Calculations on diffusion of Si along the Σ9 (221)[1-10] symmetric tilt grain boundary of fcc Rh with DFT (r2SCAN) (remark: this method missed its lab check) yield an energy of substitutional Si above the most favourable Si configuration there of 0.00 eV, a relative stability of the Si_Rh–V_Rh pair (energy above the most stable Si state there) of 1.21 eV and an interstitial or interstitialcy Si defect energy, with the most stable Si state there as zero of 0.03 eV.